LDA predicts that Pb3BrI5 (P3m1) has a bulk modulus B_0 of 17 GPa.